DFT results

crystal	symmetry	case	functional	remark	result	experiment
SrRuP₂O₈	C2/m, no. 12	Ge_P center, 1 in 6	DFT (PBEsol)	-	D(E) averaged from about 0.4 eV below to about 0.4 eV above EF 0.232 states/eV per atom; DOS spin polarization near EF -50.05 %; net spin magnetization integrated over the cell 6.973 μB; largest local spin magnetic moment μ_spin 1.296 μB	-
RaB₂SnO₆	R-3, no. 148	Pb_Sn center, 1 in 7	hybrid DFT (HSE06)	-	ΔE_sub 2.99 eV	-
SrCu₃Ge₂	C2/m, no. 12	-	DFT (PBEsol)	-	heat of formation -0.29 eV atom⁻¹	-
MnFeAl2	I-4m2	(100) surface, 3.6 Å film	HISS	-	D(E) averaged from about 0.2 eV below to about 0.2 eV above EF 0.276 states/eV per atom; DOS spin polarization near EF -3.67 %; largest local spin magnetic moment μ_spin 3.936 μB	-
As₄O₂SeS₃	Cm, no. 8	-	SOGGA	doubtful	harmonic average of the effective mass of holes over crystal directions 0.984 m_0	-
ScCo₂	P6₃/mmc, no. 194	(10-10) facet, 12.4 Å film	r2SCAN+rVV10	-	calculated bandgap energy 0.00 eV	bulk ScCo2 (MgCu2 type, Fd-3m): band gap = 0 eV (a metal, no gap)
InCu3O2	Cmce	(110) surface, 11.4 Å film	DFT (PBEsol)	-	ionization energy 4.50 eV	-
Mg2Cd3HgS6	Cm	-	N12	-	calculated largest energy gap near the Fermi level 1.498 eV; calculated E_LUMO − E_HOMO 1.498 eV	-